Simulation summary

HSE06 gives a film, in (10-11) orientation, of Rb2HfCl6 (roughly 12 Å in thickness, a {111} face of the cubic parent, outermost rubidium substituted with potassium) (remark: doubtful: the cells may differ in a second way, such as a distortion that only some of them made, so their differences needn't come from the stated change) a calculated VBM–CBM gap of 5.71 eV.